## tetragonal CuGaCl$_4$ (I$\bar{4}$)
r²SCAN results
E$_{form}$: -1.10 eV atom⁻¹

## inverse trirutile Cr$_2$WO$_6$ (P4$_2$/mnm)
r2SCAN+U results
D$_{calc}$: 6.81 g cm⁻³
energy above the convex hull of competing phases: -19 meV/atom
experimental value: density = 6680 kg/m³

## triclinic Ca$_3$TiOS$_4$ (P$\bar{1}$)
r²SCAN results
D$_{calc}$: 2.78 g cm⁻³
energy above the convex hull of competing phases: 47 meV/atom
E$_{coh}$: 5.24 eV atom⁻¹

## hexagonal BaOsO$_3$ (P6$_3$/mmc)
GGA-PBEsol results
bulk modulus B$_0$: 143 GPa

## tetragonal Ni$_2$Pd$_3$Cu (P4mm)
PBEsol+DMFT at 600 K with a fixed double counting, paramagnetic results
band gap of the paramagnetic state from DMFT: 0.0 eV
DMFT mass enhancement: 2.00
electronic specific heat coefficient γ per formula unit from dynamical mean-field theory: 67.1 mJ/(mol K²)
largest DMFT instantaneous on-site magnetic moment (z component): 1.07 μB
largest persistent on-site moment along one axis in the paramagnetic DMFT solution: 0.51 μB

## monoclinic CrP$_2$N$_5$ (C2/m)
r2SCAN+rVV10 results
computed band gap: 1.64 eV

## YCu3O3 (Im-3)
r²SCAN results
D$_{calc}$: 5.91 g cm⁻³
energy above the convex hull of competing phases: 88 meV/atom
E$_{coh}$: 5.10 eV atom⁻¹

## monoclinic K$_5$Ti$_6$Te$_{12}$ (Cm), (13$\bar{3}$) face
r2SCAN+rVV10 results
surface energy: 0.36 J/m^2

## triclinic La$_2$SiN$_2$S$_2$ (P$\bar{1}$)
r2SCAN+rVV10 results
E$_{form}$: -1.88 eV atom⁻¹

## monoclinic SbAsSe$_4$ (P2$_1$/c)
r2SCAN+rVV10 results
computed smallest direct gap: 0.86 eV

## orthorhombic Pt$_2$CrTiO$_6$ (Cmmm)
r2SCAN+U results
maximum local magnetic moment: 2.13 μB
net magnetization: 0.21 T
absolute DOS spin polarization at E$_F$: 89 %
magnetic energy difference ΔE = E$_{other}$ − E$_{FM}$ (lowest-energy other order): 11 meV per magnetic atom

## tetragonal Nb$_2$Mn (I4/mmm)
r²SCAN results
average volume per atom: 15.6 Å3/atom

## monoclinic Ba$_2$Al$_2$Se$_5$ (C2/c)
r²SCAN results
average volume per atom: 30.7 Å3/atom

## monoclinic Mg$_2$Sc$_2$Te$_5$ (C2/m)
r2SCAN+rVV10 results
E$_{form}$: -1.19 eV atom⁻¹

## monoclinic Sc$_2$MoO$_6$ (P2$_1$/c)
r²SCAN results
E$_{form}$: -3.07 eV atom⁻¹

## monoclinic Ag$_3$As$_2$ (P2/m), treated as non-magnetic
r2SCAN+rVV10 results
average volume per atom: 19.1 Å3/atom

## orthorhombic ScMoSbO$_6$ (Pna2$_1$)
r2SCAN+rVV10 results
D$_{calc}$: 5.21 g cm⁻³
energy above the convex hull of competing phases: 70 meV/atom
E$_{coh}$: 5.74 eV atom⁻¹

## tetragonal Na$_3$SiB$_3$O$_8$ (P$\bar{4}$), (001) face
r²SCAN results
surface energy: 0.50 J/m^2

## orthorhombic Sc$_4$O (Cmce)
r²SCAN results
elastic shear modulus: 41 GPa
E-modulus: 106 GPa

## rhombohedral MgTe (R$\bar{3}$m)
an optimally tuned hybrid (PBE-based) results
tuned percentage of short-range HF exchange: 46.8 %
mean-square spread of the Wannier orbital chosen for optimal tuning: 2.90 Å²

## triclinic SrCu$_4$O$_3$ (P$\bar{1}$)
r²SCAN results
E$_{form}$: -1.11 eV atom⁻¹

## tetragonal Nb$_4$Si (P4bm), treated as non-magnetic
r²SCAN results
average volume per atom: 17.1 Å3/atom

## trigonal Mo$_3$ReO$_{12}$ (P31m)
r2SCAN+U results
computed band gap: 0.00 eV

## orthorhombic ZnO (Cmmm)
r²SCAN results
E$_{form}$: -1.48 eV atom⁻¹
experimental value: ZnO (P63mc): formation enthalpy = -83.17 kcal/mol, or -1.803 eV/atom (powder, 298 K, inactive, BET 0.5 m2/g)